Calculations on a neutral V-on-Ca antisite in Ca2VO3 [Immm] (36-atom cell) with PBEsol+U yield a total spin moment ms of the cell of 2.999 μ_B and a largest single-site spin moment (m_max) of 2.618 μ_B. With r2SCAN+D3(BJ), we obtain for In substituting for Te in SnTeS4 [Pmn21] (1 in 4) (remark: doubtful: the moment doesn't fit the electron count, so bands are partly filled on this k-mesh) a total spin moment ms of the cell of 0.538 μ_B and a largest single-site spin moment (m_max) of 0.064 μ_B. With r2SCAN, we obtain for a neutral P-on-S antisite defect in Cs3PS3 [R3m, #160] (periodic cell with 28 atoms) a total spin moment ms of the cell of 1 μ_B and a largest single-site spin moment (m_max) of 0.176 μ_B. Calculations on Au substituting for Cd (next to 4 S) in Mg2Cd3S4Te [I-4m2, #119] (1 in every 15 substituted) with MS0 yield a total spin moment ms of the cell of 1 μ_B and a largest single-site spin moment (m_max) of 0.183 μ_B. With r2SCAN, we obtain for O substituting for F in KBrF4 [I4/mcm, #140] (1 in every 16 substituted) a total spin moment ms of the cell of 1 μ_B and a largest single-site spin moment (m_max) of 0.441 μ_B. With HSE06+D3(BJ), we obtain for a neutral Se vacancy (site 2 of 2) in HfSn3S6Se2 [Pm] (24-atom cell) (remark: doubtful) a total spin moment ms of the cell of 0.500 μ_B and a largest single-site spin moment (m_max) of 0.047 μ_B. With PBEsol+SOC, we obtain for a neutral U-site vacancy in UPdCu4 [F-43m, #216] (periodic cell with 24 atoms) (remark: doubtful: the moment doesn't fit the electron count, so bands are partly filled on this k-mesh) a total spin moment ms of the cell of 3.568 μ_B, a largest single-site spin moment (m_max) of 1.107 μ_B and a maximum absolute site-resolved orbital moment m_orb of 2.038 μ_B. With r2SCAN, we obtain for In substituting for Zn (site 1 of 3) in Mg2Zn3Se2Te3 [Cm, #8] (1 in every 9 substituted) (remark: doubtful: the moment doesn't fit the electron count, so bands are partly filled on this k-mesh) a total spin moment ms of the cell of 0.875 μ_B and a largest single-site spin moment (m_max) of 0.206 μ_B. With HSE06, we obtain for Ni substituting for Cu in Cu2CdSnSe3Te [Cm, #8] (25% Ni substitution) a total spin moment ms of the cell of 1 μ_B and a largest single-site spin moment (m_max) of 0.951 μ_B. Calculations on a neutral Zn-site vacancy (site 1 of 2) in Cs2Zn3S4 [Ibam, #72] (periodic cell with 36 atoms) with PBEsol yield a total spin moment ms of the cell of 1.998 μ_B and a largest single-site spin moment (m_max) of 0.249 μ_B. Calculations on neutral F in an interstitial position in SrRuIrO6 [P312, #149] (periodic cell with 27 atoms) with r2SCAN (remark: doubtful) yield a total spin moment ms of the cell of 2.021 μ_B and a largest single-site spin moment (m_max) of 1.351 μ_B. Calculations on Pt substituting for Li (site 3 of 3) in beta-Li3TaO4 (1 in every 12 substituted) with WC yield a total spin moment ms of the cell of 1 μ_B and a largest single-site spin moment (m_max) of 0.625 μ_B. With N12, we obtain for a neutral N-site vacancy (site 4 of 7) in In2Ga6N7As [P3m1, #156] (periodic cell with 48 atoms) (remark: doubtful) a total spin moment ms of the cell of 0.240 μ_B and a largest single-site spin moment (m_max) of 0.018 μ_B. With PBEsol, we obtain for W substituting for Cu in delafossite LaCuO2 [R-3m] (1 in 8) a total spin moment ms of the cell of 1 μ_B. Calculations on neutral Cu in an interstitial position in H4MnO2Cl2 [C2/m, #12] (periodic cell with 36 atoms) with PBEsol (remark: not the ground state) yield a total spin moment ms of the cell of 19 μ_B and a largest single-site spin moment (m_max) of 4.313 μ_B. Calculations on Hf substituting for Al (site 2 of 2) in CaAl2O4 [P21/m, #11] (1 in every 8 substituted) with r2SCAN yield a total spin moment ms of the cell of 1 μ_B and a largest single-site spin moment (m_max) of 0.118 μ_B. With rVV10, we obtain for Sb substituting for Te in YSiTe3 [P-31m, #162] (1 in every 18 substituted) (remark: doubtful) a total spin moment ms of the cell of 0.260 μ_B and a largest single-site spin moment (m_max) of 0.049 μ_B. With SCAN+rVV10, we obtain for a neutral C-site vacancy in NiC2O4 [P21/c, #14] (periodic cell with 28 atoms) (remark: not the ground state) a total spin moment ms of the cell of 8 μ_B and a largest single-site spin moment (m_max) of 1.728 μ_B. With r2SCAN, we obtain for Se substituting for B in Mg3BN3 [P63/mmc] (25% Se) (remark: doubtful) a total spin moment ms of the cell of 0.102 μ_B and a largest single-site spin moment (m_max) of 0.026 μ_B. Calculations on Zn substituting for B in AlBNP [P3m1, #156] (1 in every 9 substituted) with SCAN (remark: doubtful: the moment doesn't fit the electron count, so bands are partly filled on this k-mesh) yield a total spin moment ms of the cell of 0.555 μ_B and a largest single-site spin moment (m_max) of 0.047 μ_B. With r2SCAN+D3(BJ)-ATM, we obtain for a neutral Li interstitial in Ca6GeO8 [Fm-3m] (30-atom cell) a total spin moment ms of the cell of 1 μ_B and a largest single-site spin moment (m_max) of 0.183 μ_B. Calculations on Tc substituting for Mn in a sheet of Mn2CoO6 (1 in every 8 substituted) with r2SCAN (remark: doubtful) yield a total spin moment ms of the cell of 22 μ_B and a largest single-site spin moment (m_max) of 2.696 μ_B. With TASK, we obtain for Ag substituting for Pt in cooperite (PtS) (1 in every 16 substituted) (remark: doubtful: the moment doesn't fit the electron count, so bands are partly filled on this k-mesh) a total spin moment ms of the cell of 0.778 μ_B and a largest single-site spin moment (m_max) of 0.170 μ_B. Calculations on Ni substituting for W in WO3 [Pm-3m] (1 in 8) with r2SCAN+rVV10 (remark: doubtful: the moment doesn't fit the electron count, so bands are partly filled on this k-mesh) yield a total spin moment ms of the cell of 2.593 μ_B and a largest single-site spin moment (m_max) of 0.350 μ_B. With r2SCAN, we obtain for a neutral Na vacancy (site 4 of 4) in Na4FeO3 [Cc] (32-atom cell) (remark: doubtful: the run may have ended in a false, metastable or unconverged electronic or spin state) a total spin moment ms of the cell of 15 μ_B. Calculations on a neutral Sc-site vacancy (site 1 of 3) in Sc3GaAl2N6 [Pm, #6] (periodic cell with 24 atoms) with r2SCAN+rVV10 (remark: doubtful: the moment doesn't fit the electron count, so bands are partly filled on this k-mesh) yield a total spin moment ms of the cell of 2.608 μ_B and a largest single-site spin moment (m_max) of 0.576 μ_B. Calculations on Mn substituting for Rh in RhBiS2 [R-3m, #166] (25% Mn substitution) with PBEsol+SOC (remark: doubtful) yield a total spin moment ms of the cell of 3.563 μ_B. Calculations on Mn substituting for Ga (site 1 of 2) in monoclinic Ga2S3 (1 in every 24 substituted) with GAM yield a total spin moment ms of the cell of 4 μ_B and a largest single-site spin moment (m_max) of 4.174 μ_B. With r2SCAN+rVV10, we obtain for a neutral O-site vacancy (site 2 of 2) in perovskite ScVO3 (periodic cell with 40 atoms) a total spin moment ms of the cell of 16 μ_B and a largest single-site spin moment (m_max) of 1.599 μ_B. Calculations on Re substituting for Si (site 1 of 5) in SiC [P3m1, #156] (1 in every 20 substituted) with AM05 (remark: doubtful) yield a total spin moment ms of the cell of 0.000 μ_B and a largest single-site spin moment (m_max) of 0.000 μ_B. Calculations on a neutral S interstitial in Li2CoGeS4 [Pc] (32-atom cell) with PBEsol yield a total spin moment ms of the cell of 10 μ_B and a largest single-site spin moment (m_max) of 2.090 μ_B. With PBEsol, we obtain for a neutral Na interstitial in Na2TiF6 [P-31m] (27-atom cell) a total spin moment ms of the cell of 1 μ_B and a largest single-site spin moment (m_max) of 0.259 μ_B.